Computed values

Calculations on gaseous WF5 (10 Pa in 100 Pa of N2) with unimolecular rate theory on ωB97M(2)//PBE0-D3(BJ) (remark: the same calculation in ωB97M-V missed its lab check on main-group rates) yield a log10 of an upper bound on the total one-step unimolecular decomposition rate in s⁻¹ (100 °C) of -45.4, a log10 of an upper bound on the total one-step unimolecular decomposition rate in s⁻¹ (200 °C) of -32.4, a log10 of an upper bound on the total one-step unimolecular decomposition rate in s⁻¹ (300 °C) of -23.9 and a log10 of an upper bound on the total one-step unimolecular decomposition rate in s⁻¹ (400 °C) of -18.0.
With unimolecular rate theory on CCSD(T)//PBE0-D3(BJ), we obtain for gaseous CH3NHCHCH2 (10 Pa in 100 Pa of N2) (remark: the same calculation in ωB97M-V missed its lab check on main-group rates; faster routes may be missing) a log10 of an upper bound on the total one-step unimolecular decomposition rate in s⁻¹ (100 °C) of -22.7, a log10 of an upper bound on the total one-step unimolecular decomposition rate in s⁻¹ (200 °C) of -14.1, a log10 of an upper bound on the total one-step unimolecular decomposition rate in s⁻¹ (300 °C) of -8.5, a log10 of an upper bound on the total one-step unimolecular decomposition rate in s⁻¹ (400 °C) of -4.6 and a temperature at which an upper bound on the total one-step unimolecular decomposition rate reaches 0.01 s⁻¹ of 495 °C.
With unimolecular rate theory on PBE0-D3(BJ), we obtain for gaseous SiBr3N(CH3)2 (10 Pa in 100 Pa of N2) (remark: the same calculation in ωB97M-V missed its lab check on main-group rates) a log10 of an upper bound on the total one-step unimolecular decomposition rate in s⁻¹ (100 °C) of -28.9, a log10 of an upper bound on the total one-step unimolecular decomposition rate in s⁻¹ (200 °C) of -19.2, a log10 of an upper bound on the total one-step unimolecular decomposition rate in s⁻¹ (300 °C) of -12.4, a log10 of an upper bound on the total one-step unimolecular decomposition rate in s⁻¹ (400 °C) of -7.7 and a temperature at which an upper bound on the total one-step unimolecular decomposition rate reaches 0.01 s⁻¹ of 580 °C.
Calculations on gaseous CHCF (10 Pa in 100 Pa of N2) with unimolecular rate theory on ωB97M(2)//PBE0-D3(BJ) (remark: the same calculation in ωB97M-V missed its lab check on main-group rates; faster routes may be missing) yield a log10 of an upper bound on the total one-step unimolecular decomposition rate in s⁻¹ (100 °C) of -62.3, a log10 of an upper bound on the total one-step unimolecular decomposition rate in s⁻¹ (200 °C) of -46.4, a log10 of an upper bound on the total one-step unimolecular decomposition rate in s⁻¹ (300 °C) of -36.0 and a log10 of an upper bound on the total one-step unimolecular decomposition rate in s⁻¹ (400 °C) of -28.8.
Calculations on gaseous Al(CH2CHCH2)(C2H5)2 (10 Pa in 100 Pa of N2) with unimolecular rate theory on CCSD(T)//PBE0-D3(BJ) (remark: the same calculation in ωB97M-V missed its lab check on main-group rates) yield a log10 of an upper bound on the total one-step unimolecular decomposition rate in s⁻¹ (100 °C) of -6.2, a log10 of an upper bound on the total one-step unimolecular decomposition rate in s⁻¹ (200 °C) of -2.1, a log10 of an upper bound on the total one-step unimolecular decomposition rate in s⁻¹ (300 °C) of 0.5, a log10 of an upper bound on the total one-step unimolecular decomposition rate in s⁻¹ (400 °C) of 2.4 and a temperature at which an upper bound on the total one-step unimolecular decomposition rate reaches 0.01 s⁻¹ of 205 °C.
Calculations on gaseous Mo(CO)6 (10 Pa in 100 Pa of N2) with unimolecular rate theory on PBE0-D3(BJ) (remark: the same calculation in ωB97M-V missed its lab check on main-group rates) yield a log10 of an upper bound on the total one-step unimolecular decomposition rate in s⁻¹ (100 °C) of -5.1, a log10 of an upper bound on the total one-step unimolecular decomposition rate in s⁻¹ (200 °C) of 0.0, a log10 of an upper bound on the total one-step unimolecular decomposition rate in s⁻¹ (300 °C) of 3.2, a log10 of an upper bound on the total one-step unimolecular decomposition rate in s⁻¹ (400 °C) of 5.1 and a temperature at which an upper bound on the total one-step unimolecular decomposition rate reaches 0.01 s⁻¹ of 155 °C.
With unimolecular rate theory on ωB97M-V//PBE0-D3(BJ), we obtain for gaseous [CH3][N]1[SiH]2[N]([CH3])[C]12[CH3] (10 Pa in 100 Pa of N2) (remark: this method missed its lab check on main-group rates; faster routes may be missing) a log10 of an upper bound on the total one-step unimolecular decomposition rate in s⁻¹ (100 °C) of -21.7, a log10 of an upper bound on the total one-step unimolecular decomposition rate in s⁻¹ (200 °C) of -13.1, a log10 of an upper bound on the total one-step unimolecular decomposition rate in s⁻¹ (300 °C) of -7.6, a log10 of an upper bound on the total one-step unimolecular decomposition rate in s⁻¹ (400 °C) of -3.7 and a temperature at which an upper bound on the total one-step unimolecular decomposition rate reaches 0.01 s⁻¹ of 455 °C.
Calculations on gaseous CHCCHCCCHCHO (10 Pa in 100 Pa of N2) with unimolecular rate theory on PBE0-D3(BJ) (remark: the same calculation in ωB97M-V missed its lab check on main-group rates; faster routes may be missing) yield a log10 of an upper bound on the total one-step unimolecular decomposition rate in s⁻¹ (100 °C) of -23.9, a log10 of an upper bound on the total one-step unimolecular decomposition rate in s⁻¹ (200 °C) of -15.2, a log10 of an upper bound on the total one-step unimolecular decomposition rate in s⁻¹ (300 °C) of -9.6, a log10 of an upper bound on the total one-step unimolecular decomposition rate in s⁻¹ (400 °C) of -5.5 and a temperature at which an upper bound on the total one-step unimolecular decomposition rate reaches 0.01 s⁻¹ of 515 °C.
Calculations on gaseous CHCCHCHCHO (10 Pa in 100 Pa of N2) with unimolecular rate theory on r²SCAN-D4//PBE0-D3(BJ) (remark: the same calculation in ωB97M-V missed its lab check on main-group rates; faster routes may be missing) yield a log10 of an upper bound on the total one-step unimolecular decomposition rate in s⁻¹ (100 °C) of -27.4, a log10 of an upper bound on the total one-step unimolecular decomposition rate in s⁻¹ (200 °C) of -18.0, a log10 of an upper bound on the total one-step unimolecular decomposition rate in s⁻¹ (300 °C) of -11.8, a log10 of an upper bound on the total one-step unimolecular decomposition rate in s⁻¹ (400 °C) of -7.5 and a temperature at which an upper bound on the total one-step unimolecular decomposition rate reaches 0.01 s⁻¹ of 590 °C.
With unimolecular rate theory on r²SCAN-D4//PBE0-D3(BJ), we obtain for gaseous Al(CH3)2Cl (10 Pa in 100 Pa of N2) (remark: the same calculation in ωB97M-V missed its lab check on main-group rates; faster routes may be missing) a log10 of an upper bound on the total one-step unimolecular decomposition rate in s⁻¹ (100 °C) of -29.3, a log10 of an upper bound on the total one-step unimolecular decomposition rate in s⁻¹ (200 °C) of -18.0, a log10 of an upper bound on the total one-step unimolecular decomposition rate in s⁻¹ (300 °C) of -11.5, a log10 of an upper bound on the total one-step unimolecular decomposition rate in s⁻¹ (400 °C) of -7.2 and a temperature at which an upper bound on the total one-step unimolecular decomposition rate reaches 0.01 s⁻¹ of 580 °C.
With unimolecular rate theory on ωB97M(2)//PBE0-D3(BJ), we obtain for gaseous CH3CH(CH3)CH2CH(CH3)CH3 (10 Pa in 100 Pa of N2) (remark: the same calculation in ωB97M-V missed its lab check on main-group rates) a log10 of an upper bound on the total one-step unimolecular decomposition rate in s⁻¹ (100 °C) of -30.4, a log10 of an upper bound on the total one-step unimolecular decomposition rate in s⁻¹ (200 °C) of -19.5, a log10 of an upper bound on the total one-step unimolecular decomposition rate in s⁻¹ (300 °C) of -12.3, a log10 of an upper bound on the total one-step unimolecular decomposition rate in s⁻¹ (400 °C) of -7.3 and a temperature at which an upper bound on the total one-step unimolecular decomposition rate reaches 0.01 s⁻¹ of 555 °C.
With unimolecular rate theory on ωB97M-V//PBE0-D3(BJ), we obtain for gaseous MeCpH (10 Pa in 100 Pa of N2, MeCpH: 1-methylcyclopentadiene) (remark: this method missed its lab check on main-group rates; faster routes may be missing) a log10 of an upper bound on the total one-step unimolecular decomposition rate in s⁻¹ (100 °C) of -29.8, a log10 of an upper bound on the total one-step unimolecular decomposition rate in s⁻¹ (200 °C) of -19.9, a log10 of an upper bound on the total one-step unimolecular decomposition rate in s⁻¹ (300 °C) of -13.4, a log10 of an upper bound on the total one-step unimolecular decomposition rate in s⁻¹ (400 °C) of -8.8 and a temperature at which an upper bound on the total one-step unimolecular decomposition rate reaches 0.01 s⁻¹ of 640 °C.
Calculations on gaseous CH3C(CH2)CCH (10 Pa in 100 Pa of N2) with unimolecular rate theory on ωB97M-V//PBE0-D3(BJ) (remark: this method missed its lab check on main-group rates; faster routes may be missing) yield a log10 of an upper bound on the total one-step unimolecular decomposition rate in s⁻¹ (100 °C) of -34.6, a log10 of an upper bound on the total one-step unimolecular decomposition rate in s⁻¹ (200 °C) of -23.3, a log10 of an upper bound on the total one-step unimolecular decomposition rate in s⁻¹ (300 °C) of -15.9, a log10 of an upper bound on the total one-step unimolecular decomposition rate in s⁻¹ (400 °C) of -10.7 and a temperature at which an upper bound on the total one-step unimolecular decomposition rate reaches 0.01 s⁻¹ of 685 °C.
Calculations on gaseous IrF6 (10 Pa in 100 Pa of N2) with unimolecular rate theory on PBE0-D3(BJ) (remark: the same calculation in ωB97M-V missed its lab check on main-group rates) yield a log10 of an upper bound on the total one-step unimolecular decomposition rate in s⁻¹ (100 °C) of -23.9, a log10 of an upper bound on the total one-step unimolecular decomposition rate in s⁻¹ (200 °C) of -14.9, a log10 of an upper bound on the total one-step unimolecular decomposition rate in s⁻¹ (300 °C) of -9.2, a log10 of an upper bound on the total one-step unimolecular decomposition rate in s⁻¹ (400 °C) of -5.4 and a temperature at which an upper bound on the total one-step unimolecular decomposition rate reaches 0.01 s⁻¹ of 540 °C.
With unimolecular rate theory on CCSD(T)//PBE0-D3(BJ), we obtain for gaseous CHCCHCCF2 (10 Pa in 100 Pa of N2) (remark: the same calculation in ωB97M-V missed its lab check on main-group rates; faster routes may be missing) a log10 of an upper bound on the total one-step unimolecular decomposition rate in s⁻¹ (100 °C) of -31.9, a log10 of an upper bound on the total one-step unimolecular decomposition rate in s⁻¹ (200 °C) of -21.6, a log10 of an upper bound on the total one-step unimolecular decomposition rate in s⁻¹ (300 °C) of -14.8, a log10 of an upper bound on the total one-step unimolecular decomposition rate in s⁻¹ (400 °C) of -10.1 and a temperature at which an upper bound on the total one-step unimolecular decomposition rate reaches 0.01 s⁻¹ of 685 °C.
With unimolecular rate theory on r²SCAN-D4//PBE0-D3(BJ), we obtain for gaseous Al(CH3)3 (10 Pa in 100 Pa of N2) (remark: the same calculation in ωB97M-V missed its lab check on main-group rates) a log10 of an upper bound on the total one-step unimolecular decomposition rate in s⁻¹ (100 °C) of -27.1, a log10 of an upper bound on the total one-step unimolecular decomposition rate in s⁻¹ (200 °C) of -17.6, a log10 of an upper bound on the total one-step unimolecular decomposition rate in s⁻¹ (300 °C) of -11.4, a log10 of an upper bound on the total one-step unimolecular decomposition rate in s⁻¹ (400 °C) of -7.1 and a temperature at which an upper bound on the total one-step unimolecular decomposition rate reaches 0.01 s⁻¹ of 575 °C.